Simulation summary

Compound & Space group & System & Functional & Result \\
\hline
Mn4WTa5 & P4/mmm & - & SevenNet-l3i5 (machine-learned potential) & Voigt–Reuss–Hill shear modulus 36.18 GPa; E_Hill 103.7 GPa; elastic stiffness constant C11 309.0 GPa; elastic stiffness constant C12 215.5 GPa; elastic stiffness constant C13 241.5 GPa; elastic stiffness constant C33 321.4 GPa \\
Y2Mn3OsSi4 & P-4m2 & - & PET-OMat-S (machine-learned potential) & Voigt–Reuss–Hill shear modulus 76.17 GPa; E_Hill 192.8 GPa; elastic stiffness constant C11 214.2 GPa; elastic stiffness constant C12 100.2 GPa; elastic stiffness constant C13 95.59 GPa; elastic stiffness constant C33 223.4 GPa \\
ScLiRb2H6 & Fm-3m & - & GGA-PBEsol & Voigt–Reuss–Hill shear modulus 16.58 GPa; E_Hill 40.42 GPa; Poisson's ratio (Hill) 0.219; polycrystalline longitudinal elastic wave velocity v_l 4.213 km s⁻¹; polycrystalline transverse sound velocity 2.526 km s⁻¹ \\
InMg2Rh3 & P4/mmm & - & SevenNet-0 (machine-learned potential) & Voigt–Reuss–Hill shear modulus 47.34 GPa; E_Hill 127.7 GPa; elastic stiffness constant C11 178.1 GPa; elastic stiffness constant C12 122.9 GPa; elastic stiffness constant C13 120.9 GPa; elastic stiffness constant C33 178.7 GPa \\
SnMn4Sr2Si3 & Amm2 & - & PET-OMat-S (machine-learned potential) & Voigt–Reuss–Hill shear modulus 41.20 GPa; E_Hill 97.13 GPa; Poisson's ratio (Hill) 0.179; polycrystalline longitudinal elastic wave velocity v_l 4.492 km s⁻¹; polycrystalline transverse sound velocity 2.809 km s⁻¹; θ_D from the mean sound velocity 345.1 K \\
Ru9Pt & P-6m2 & - & GFN1-xTB (tight binding) & Voigt–Reuss–Hill shear modulus 75.06 GPa; E_Hill 198.8 GPa; elastic stiffness constant C11 383.5 GPa; elastic stiffness constant C12 114.6 GPa; elastic stiffness constant C13 106.0 GPa; elastic stiffness constant C33 290.0 GPa \\
AlV4CuTe8 & P-42m & - & PET-OMat-S (machine-learned potential) & Voigt–Reuss–Hill shear modulus 6.27 GPa; E_Hill 17.22 GPa; elastic stiffness constant C11 27.04 GPa; elastic stiffness constant C12 18.57 GPa; elastic stiffness constant C13 19.81 GPa; elastic stiffness constant C33 33.26 GPa \\
ZrMoCN & R3m & - & PET-MAD-S 1.6 (machine-learned potential) & Voigt–Reuss–Hill shear modulus 120.1 GPa; E_Hill 313.1 GPa; elastic stiffness constant C11 420.2 GPa; elastic stiffness constant C12 198.0 GPa; elastic stiffness constant C13 182.0 GPa; elastic stiffness constant C33 421.3 GPa \\
InZr4TiN4 & Cm & - & PET-OMAD-S (machine-learned potential) & Voigt–Reuss–Hill shear modulus 71.05 GPa; E_Hill 187.4 GPa; Poisson's ratio (Hill) 0.319; polycrystalline longitudinal elastic wave velocity v_l 6.203 km s⁻¹; polycrystalline transverse sound velocity 3.197 km s⁻¹; θ_D from the mean sound velocity 442.8 K \\
Zn4HgCdTe6 & P3m1 & - & MACE-MPA-0+D3(BJ) (machine-learned potential) & Voigt–Reuss–Hill shear modulus 16.37 GPa; E_Hill 44.12 GPa; elastic stiffness constant C11 71.10 GPa; elastic stiffness constant C12 40.76 GPa; elastic stiffness constant C13 29.81 GPa; elastic stiffness constant C33 90.51 GPa \\
MoInNaF6 & P312 & cell parameters taken from NaInTiF6 & GGA-PBEsol & Voigt–Reuss–Hill shear modulus 8.24 GPa; E_Hill 22.39 GPa; elastic stiffness constant C11 44.85 GPa; elastic stiffness constant C12 30.93 GPa; elastic stiffness constant C13 20.85 GPa; elastic stiffness constant C33 24.60 GPa \\
GaIn2P2As & Cm & - & GGA-PBEsol & Voigt–Reuss–Hill shear modulus 35.15 GPa; E_Hill 89.83 GPa; Poisson's ratio (Hill) 0.278; hardness (Vickers, empirical estimate) 5.308 GPa; polycrystalline longitudinal elastic wave velocity v_l 4.801 km s⁻¹ \\